{"formula": "NiCl2(ads) → NiCl(ads) + Cl(ads) on NiSi2(111) (Si termination, Si precoverage 15.6 nm⁻²)", "case": "cell cross-section 1.15 nm^2", "xc": "r2SCAN+rVV10//rev-vdW-DF2", "remark": "the same calculation in rev-vdW-DF2 missed its lab check on clean surfaces' barriers; an adsorbed state may be short-lived", "reverse activation barrier from the separately adsorbed products [eV]": 0.44}
{"formula": "H2O* → OH* + H* on O-precovered, Si-terminated tetragonal WSi2(112) (14.5 O/nm²)", "case": "cell cross-section 1.24 nm^2", "xc": "optB88-vdW//rev-vdW-DF2", "remark": "the same calculation in rev-vdW-DF2 missed its lab check on clean surfaces' barriers; the surface itself rearranges; the layer rearranges into a lower form than its reference; the layer rearranges into a higher form than its reference, and a lower one may exist; the layer has a lower arrangement that the search missed; may include a further rebuilding of the surface; only an estimate, as no saddle converged", "reverse activation barrier from the separately adsorbed products [eV]": 2.60}
{"formula": "NH3* → NH2* + H* on Ir(211) precovered with 14.6 F/nm²", "case": "cell cross-section 1.09 nm^2", "xc": "r2SCAN+rVV10//rev-vdW-DF2", "remark": "the same calculation in rev-vdW-DF2 missed its lab check on clean surfaces' barriers; the layer rearranges into a lower form than its reference; the layer rearranges into a higher form than its reference, and a lower one may exist; the layer has a lower arrangement that the search missed; the barrier may be too high, as the path starts above the reactants' lowest state; the surface itself rearranges", "reverse activation barrier from the separately adsorbed products [eV]": 1.35}
{"formula": "SiH2I2(ads) → SiH2I(ads) + I(ads) on Si-terminated NbSi2(10-12) at an I precoverage of 5.2 nm⁻²", "case": "cell cross-section 1.53 nm^2", "xc": "rev-vdW-DF2", "remark": "this method missed its lab check on clean surfaces' barriers; the surface itself rearranges; an adsorbed state may be short-lived; a lower path, on which other bonds change too, may exist", "reverse activation barrier from the separately adsorbed products [eV]": 1.86}